## manganese-doped ZrO2 in the polar Pca2_1 phase, Mn on 6.25% of cation sites with compensating V_O on 3.12% of O sites, stress-free, one quasi-random Zr30Mn2O62 cell, lowest unconstrained path found for polarization reversal in 32 formula units
r2SCAN+rVV10 results
remark: not checked against measurements; its saddle is one of uniform reversal
switching barrier Eb: 24.6 meV per formula unit